Computed values

DFT-HSE06 gives SrZrSe3 (space group Pnma, #62) a calculated bandgap of 0.83 eV.